Formula  System  Method  Remark  Result
clean W(110)  reaction WCl5 → WCl4* + Cl* at a full inhibitor layer of bis(dimethylamino)dimethylsilane (bound by SiMe2(NMe2)2 → SiC4H12N* + C2H6N*; 1.3 per nm²), less one molecule per cell,, 1.48 nm² surface unit cell, gas-phase pressure of 10 Pa  transition-state theory on r²SCAN+rVV10  not checked against measurements; from a constrained structure, not a true saddle; other bonds change too; with estimated vibrations  log10 of the reverse rate constant in s⁻¹ (400 °C) 5.0
clean TiN (100) facet  reaction Ru(EtCp)(dmpd) → Ru(EtCp)* + dmpd* (Ru(EtCp)(dmpd) = (2,4-dimethylpentadienyl)(ethylcyclopentadienyl)ruthenium) at a full inhibitor layer of bis(dimethylamino)dimethylsilane (bound by SiMe2(NMe2)2 → SiC4H12N* + C2H6N*; 1.1 per nm²), less one molecule per cell,, 1.78 nm² surface unit cell, gas-phase pressure of 10 Pa  transition-state theory on r²SCAN+rVV10  not checked against measurements; from a constrained structure, not a true saddle; with estimated vibrations  log10 of the reverse rate constant in s⁻¹ (250 °C) -12.2; log10 of the reaction probability per collision (250 °C) -17.9